Compound; Case; Theory; Remark; Result
solid Ni(S2CNEt2)2; molecular crystal, space group P21/c, Z = 2 in the primitive cell; PBE0-D4//rev-vdW-DF2; "the same calculation in rev-vdW-DF2 missed its lab check on differences between like compounds; melting and decomposition are ignored; this method overstates metal-organics' vapor pressures, on average over tenfold"; "log10 of the vapor pressure in Pa at 25 °C -8.6; log10 of the vapor pressure in Pa at 225 °C 2.0; log10 of the vapor pressure in Pa at 275 °C 3.4; log10 of the vapor pressure in Pa at 325 °C 4.6; sublimation point at 1 Torr 502 K"
In2O3 (amorphous); In atom (bonded to 6 O at 2.13 to 2.29 Å) (the higher in coupling of 2 such), no defects, quench #4; r2SCAN with semicore states; "such values missed their lab check, which had only other elements; a learned potential made the glass"; C_Q (e²qQ/h) of ¹¹⁵In 213 MHz
a C dangling bond (backed by three Si) near the interface of SiO2 on the polar faces of 4H-SiC (model 2); 1.0 Å into the 4H-SiC from interface 2, the C face, (000-1), of 4H-SiC against SiO2; HISS; "one site in one model; the same calculation in HSE06 failed its lab check"; ε(0/-1) − E_VBM, 4H-SiC 1.99 eV
Al2O3 layer on the (001) surface of germanium; "Al atom (bonded to 5 O at 1.80 to 2.18 Å; 6.0 Å into the amorphous Al2O3 from the interface) in a stack"; HSE06 ΔSCF; "atoms' shifts narrowly missed their lab check; one small model of the interface; the frozen core made Al's shifts 12% off in test molecules"; ΔBE(Al 2p) vs. the amorphous Al2O3 interior mean 0.41 eV
Si(100)-(2×1):H with one H per dimer atom; "etch step (*Si)2(*SiH)SiF + HF(g) + H2O(g) → (*Si)2SiF2 + *SiH2 + H2O(g) (HF breaking the Si-Si dimer bond, with H2O as the proton's relay; doped with P; P in place of a subsurface Si, two bonds from the site), lateral cell size: 1.18 nm²"; rev-vdW-DF2//r2SCAN+rVV10; "not checked against measurements; a state is metallic, and so sensitive to the k-mesh; for very heavy doping, and the dopant's effect is uncertain by about 0.1 eV"; "overall reaction energy (isolated reactants to isolated products) -1.25 eV; adsorbed product complex energy with respect to the isolated reactants -1.44 eV; E_des of the gaseous product 0.19 eV"
gaseous MgBr(NH2); name: amidobromomagnesium; ωB97M-V without VV10//ωB97X-D3(BJ); -; magnitude of the dipole moment 2.08 D
solution-phase equilibrium C3H5NO2S²⁻ + [Cu(H2O)6]²⁺ ⇌ [Cu(C3H5NO2S)(H2O)3]⁰ + 3 H2O (solvent: water); ligand, in any protonation state: L-cysteinate; PBE0-D3(BJ)/SMD//B3LYP-D4 with 12 explicit outer waters; "the same calculation in ωB97M-V/SMD missed its lab check; the method's mean absolute error on like measurements is 2.2 log units"; log10 of the stability constant at 25 °C 23.1
N site occupied by O in a stack of amorphous ZrO2 between two TiN(001) contacts with an extra 5.2 O per nm²; topmost electrode plane facing the oxide at interface 1, 5 Ti ligands, Ns = 8.6×10¹³ cm⁻²; GGA-PBEsol; "one site in one model; only its sign was checked against measurements"; ΔΦe, positive for increasing effective work function -0.03 eV
an adlayer of CH3O on Ru/Si-terminated CsCl-type RuSi(110); 0.97 nm² cell; rev-vdW-DF2; "not checked against measurements; the surface itself rearranges; at best metastable in rev-vdW-DF2; may be far too high, as forms that rebuild the surface were set aside"; "mean energy of formation per adspecies at a surface density of 10.3 nm⁻², relative to CH4(g), H2O(g) and H2(g) 0.82 eV; mean energy of formation per adspecies at a surface density of 11.3 nm⁻², relative to CH4(g), H2O(g) and H2(g) 1.01 eV; mean energy of formation per adspecies at a surface density of 12.3 nm⁻², relative to CH4(g), H2O(g) and H2(g) 1.20 eV"
the reaction Al(CH3)(Cp)* → Al(CH3)* + (Cp)* on Al-terminated γ-TiAl(110); -; harmonic transition-state theory on RPBE//rev-vdW-DF2; -; "log10 of the forward rate constant in s⁻¹ at 200 °C 10.2; log10 of the forward rate constant in s⁻¹ at 300 °C 10.7; log10 of the forward rate constant in s⁻¹ at 400 °C 11.0; 300 °C reverse rate constant per site at unit coverages, log10(k/s⁻¹) 6.1"
single Ca atom on S-deficient freestanding monolayer 1H-MoS2, two neighbouring S atoms removed from the top surface; -; r2SCAN+rVV10; "this method missed its lab check; a site away from the opening is lower"; "adsorption energy at the most stable site, relative to the isolated atom (positive = bound) 4.23 eV; energy change on moving one Ca atom from the bulk to its most stable site -1.99 eV; ΔE at the most stable site, relative to an adatom on the defect-free sheet -2.47 eV"
amorphous mixed oxide of indium, gallium and zinc in the atomic proportions 1:3:2; "O atom (bonded to 1 In, 2 Ga and 1 Zn; to 1 In, 1 Ga and 1 Zn without the defect; 3.65 Å from the defect) at an O vacancy (charge +2; the missing O was bonded to 3 Ga; nearest metals Ga at 1.7 Å, Ga at 1.9 Å, Zn at 3.1 Å, Zn at 3.3 Å and Ga at 3.4 Å)"; HSE06 on r2SCAN geometries; "such values missed their lab check; a learned potential made the glass; includes a lasting rearrangement of the glass"; ¹⁷O quadrupolar coupling constant C_Q 4.50 MHz